With HSE06, we obtain for hexagonal RbBiCdF₆ (space group P6̄) a calculated minimum direct band gap of 6.24 eV.
Calculations on orthorhombic Rb₂PbO₃ (space group Cmc2₁) with HSE06 yield a calculated E_gap of 2.77 eV.